gas-phase protonolysis CrO2Cl2 + CH3CH(CH3)OH → CrO2(CH3CH(CH3)O)Cl + HCl by transition-state theory with Eckart tunneling on r2SCAN-D4//ωB97X-D3(BJ) (remark: the same calculation in ωB97M-V missed its lab check on rates) → log10 of the high-pressure-limit rate constant (cm³ molecule⁻¹ s⁻¹) at 100 °C -20.0, log10 of the high-pressure-limit rate constant (cm³ molecule⁻¹ s⁻¹) at 200 °C -19.1, log10 of the high-pressure-limit rate constant (cm³ molecule⁻¹ s⁻¹) at 300 °C -18.5, log10 of the high-pressure-limit rate constant (cm³ molecule⁻¹ s⁻¹) at 400 °C -18.0
wurtzite AlN [P63mc], Co on Al's site, net spin 5 μB at charge +1 and 4 μB at charge 0 by HISS (remark: such barriers missed their lab check, and real ones can be far lower) → height of the crossing point above the initial-state minimum in the configuration coordinate diagram, hole capture at q = 0 0.00 eV, Marcus hole-capture barrier, q = 0 0.00 eV
perovskite CaTiO3 with 7 Hf for Ti in 8 formula units, one quasi-random cell, stress-free, space group P-1, pseudocubic axes a ≤ b ≤ c by r2SCAN+rVV10 (remark: this method missed its lab check) → proportion of the ionic dielectric response along c arising from the soft phonon 0.18
gaseous GeCl2(NMe2)2, name: dichlorobis(dimethylamino)germane by binary-encounter-Bethe (BEB) theory on Hartree-Fock orbitals with an ωB97M-V threshold (remark: this method missed its lab check) → maximum total electron-impact ionization cross section 23.7 Å²
Co(Me-amd)2 adsorbed on Si-terminated CoSi2(111) precovered with 6.1 I per nm², 1.49 nm² cell, Me-amd: N,N'-dimethylacetamidinate by optB88-vdW//rev-vdW-DF2 (remark: the same calculation in rev-vdW-DF2 missed its lab check on clean surfaces; an adsorbed state may be short-lived; the search may have missed a lower arrangement of the layer) → surface binding energy of the adsorbate, E_b (negative if bound) -1.43 eV
the reaction Al(acac)(CH3)2* → Al(acac)(CH3)* + CH3* on Rh(100), acac: acetylacetonate by RPBE//rev-vdW-DF2 (remark: the reactant is unbound in this method, so this means little) → reaction barrier measured from the adsorbed reactant 0.35 eV
Pb on Sn's site in free-standing monolayer 1T-SnSe2 by dielectric-dependent range-separated hybrid r2SCAN (remark: a charge is only barely stable) → q at E_F = E_VBM + E_g/2 0.00 e, most positive thermodynamically stable charge 0.00 e, most negative thermodynamically stable charge -2 e
bare Mo(110), C atom (bonded to N and 3 C) of intact adsorbed Ta(NtBu)(NEt2)3, coverage 0.65 per nm² by r2SCAN ΔSCF on r2SCAN+rVV10 geometries (remark: its lab check passed, but had no case like this) → C 1s core-level binding energy relative to E_F (calibrated against one experimental peak) 286.25 eV